Computed values

Q: What does SevenNet-l3i5 (machine-learned potential) give for Zn3CaO4 (space group P1) (P1 order with 42% unlike pairs)?
A: The formation energy is -1.7 eV/atom.

Q: What does AM05 give for IrY4S3 (space group Cmmm) (remark: doubtful: it includes the strain energy of another functional's geometry)?
A: The formation energy is -1.6 eV/atom.

Task: estimate the DFT (PBEsol) result for Ni5Fe3Mn2 (space group P4/mmm).
Answer: formation energy 0.0 eV/atom

Q: What does HSE06 hybrid DFT give for UOs2 (space group Fd-3m) (remark: doubtful: it includes the strain energy of another functional's geometry)?
A: The formation energy is -0.2 eV/atom.

Q: What does BEEF-vdW give for C14H20CuF12N2O2 (space group P2/c) (remark: doubtful: it includes the strain energy of another functional's geometry)?
A: The formation energy is -0.7 eV/atom.

Task: estimate the r2SCAN meta-GGA result for Nb2ScLaSi2 (space group Ima2).
Answer: formation energy -0.6 eV/atom

Task: estimate the MS-PBEl result for Lu4CaSrO8 (space group Amm2) (remark: doubtful: it includes the strain energy of another functional's geometry).
Answer: formation energy -3.3 eV/atom

Q: What does MACE-MPA-0+D3(BJ) (machine-learned potential) give for Sb3Se3O2 (space group I4/mmm)?
A: The formation energy is -0.7 eV/atom.